YNiB2 (space group Amm2), +2.25% uniaxial strain along [100] by LDA -> DOS near E$_{F}$ (about ±0.2 eV) 0.636 states/eV per atom, Fermi-surface average of v$_{F}$ 2.581 10⁵ m/s, strain energy 3.561 meV per atom, uniaxial stress (tension positive) 3.887 GPa